DFT (PBEsol) predicts that NbRuO₄ (Cmmm, orthorhombic) has a formation energy of -1.9 eV per atom.

SevenNet-0 (machine-learned potential) gives AlNb₄Te₈ (F4̄3m, cubic) a formation energy of -0.5 eV per atom.

r2SCAN meta-GGA gives the (0001) facet of alpha-quartz SiO₂ (P3₂21, trigonal) (film 5.5 angstroms in thickness) a mean distance to the nearest neighbour of 1.567 Å, a distance between the film's outermost nuclei of 4.508 Å and a shortest distance between two atoms of 1.514 Å.

DFT (PBEsol) predicts that the (110) facet of NiPtSi₂ (P4mm, tetragonal) (film 6.9 angstroms in thickness) has a surface energy of 1.0 J/m².

PBE+D3(BJ) gives CrNbS4 (Cm) a formation energy of -1.0 eV per atom.

HSE06@PBE predicts that the (110) surface of zinc-blende CdSe (F-43m) (17.2 Å film) has an electron affinity of 4.4 eV. As measured, CdSe (wurtzite, P63mc) has an electron affinity of 4.95 eV (300 K).

DFT (PBE) predicts that ordered CuIn₀.₅Al₁.₅ (Fmm2, orthorhombic) has a lattice constant a of 4.977 Å, a lattice constant b of 8.918 Å, a lattice constant c of 8.815 Å, a density of 5.480 g/cm³, a mean distance to the nearest neighbour of 2.594 Å and a shortest distance between two atoms of 2.489 Å.

PET-OMat-S (machine-learned potential) gives ordered Ga₀.₆In₀.₄As₀.₂Sb₀.₈ (Cm, monoclinic) a transverse speed of sound in a polycrystal of 2.130 km/s and an elastic Debye temperature of 224.1 K.